{"compound": "low-cristobalite SiO2 (101) facet terminated by single silanols at 4.9/nm²", "system": "V atom (in Cl2HOV; bonded to O and 2 Cl, and to 2 O of the surface) of the adsorbed product of the step O-VCl3* + H2O + H2O → O-VCl2(OH)* + HCl + H2O (earlier: VCl4 binds at O-H and loses Cl as HCl), surface concentration Γ = 0.61 nm⁻²", "method": "HSE06 ΔSCF on r2SCAN+rVV10 geometries", "remark": "its lab check passed, but had no case like this; its calibration, in a metal, may not carry over; the product may have lower forms; less sure, as electrons probably drifted into a level that the hole pulls down; about the mean of a spin-split line; less sure for a transition metal in a compound", "core-level V 2p3/2 binding energy (from the vacuum level of the adsorbate-free surface, calibrated to one measured line) [eV]": 522.74}